DFT results

* wurtzite GaN doped with 33.3% Lu on the cation sites, stress-free, one quasi-random Ga32Lu16N48 cell: HSE06 (remark: not checked against measurements) electromechanical coupling coefficient k_t² 10.5 %
* Mg-Ge co-doped wurtzite GaN with 4.17% Mg and 4.17% Ge on the cation sites, stress-free, one quasi-random Ga44Mg2Ge2N48 cell: PBEsol (remark: not checked against measurements) electromechanical coupling coefficient k_t² 1.6 %
* Zn-Hf co-doped wurtzite GaN with 8.33% Zn and 8.33% Hf on the cation sites, (0001) film at 0% biaxial strain, one quasi-random Ga40Zn4Hf4N48 cell: LDA (remark: not checked against measurements) electromechanical coupling coefficient k_t² 3.8 %
* Be-Si co-doped wurtzite GaN with 8.33% Be and 8.33% Si on the cation sites, stress-free, one quasi-random Ga40Be4Si4N48 cell: r²SCAN+rVV10 (remark: not checked against measurements) electromechanical coupling coefficient k_t² 1.1 %
* wurtzite Al0.83Sc0.17N with Lu on 8.33% of the cation sites, stress-free, one quasi-random Al36Sc8Lu4N48 cell: r²SCAN (remark: the same calculation in r2SCAN+rVV10 missed its lab check) electromechanical coupling coefficient k_t² 14.3 %
* wurtzite Zn0.67Mg0.33O with Ge on 2.08% of the cation sites and compensating vacancies on 2.08% of the cation sites, stress-free, one quasi-random Zn30Mg16GeO48 cell: r²SCAN (remark: not checked against measurements) electromechanical coupling coefficient k_t² 11.7 %
* Mg-Hf co-doped wurtzite AlN with 25% Mg and 25% Hf on the cation sites, stress-free, one quasi-random Al24Mg12Hf12N48 cell: HSE06 (remark: the same calculation in r2SCAN+rVV10 missed its lab check) electromechanical coupling coefficient k_t² 35.3 %
* wurtzite GaN with Sc on 41.7% of the cation sites, stress-free, one quasi-random Ga28Sc20N48 cell: r²SCAN (remark: not checked against measurements) electromechanical coupling coefficient k_t² 12.1 %
* wurtzite GaN with In on 33.3% of the cation sites, (0001) film at -1% biaxial strain, one quasi-random Ga32In16N48 cell: r²SCAN (remark: not checked against measurements) electromechanical coupling coefficient k_t² 1.7 %
* Mg-Ti co-doped wurtzite GaN with 16.7% Mg and 16.7% Ti on the cation sites, stress-free, one quasi-random Ga32Mg8Ti8N48 cell: r²SCAN+rVV10 (remark: not checked against measurements) electromechanical coupling coefficient k_t² 4.0 %
* wurtzite AlN with Ca on 16.7% of the cation sites and Hf on 16.7% of the cation sites, (0001) film at +2% biaxial strain, one quasi-random Al32Ca8Hf8N48 cell: r²SCAN+rVV10 (remark: this method missed its lab check) electromechanical coupling coefficient k_t² 18.6 %
* wurtzite ZnO doped with 25% Mg on the cation sites, with the dopants aligned in continuous columns along the c axis, stress-free, Zn36Mg12O48 cell: PBEsol (remark: not checked against measurements) electromechanical coupling coefficient k_t² 9.6 %